compound, theory, remark, result
TiPtSn(110)/RbHoSe2(10-14) heterojunction, r2SCAN+rVV10 with HSE06 band edges, 4f levels left out, VBM of TiPtSn relative to RbHoSe2 1.34 eV; CBM of TiPtSn relative to RbHoSe2 -0.02 eV
TaSb2(001)/Y2Ti2O7(110) junction, r2SCAN+rVV10, this method failed a lab check: work of separation, interface separation energy 1.34 J m⁻²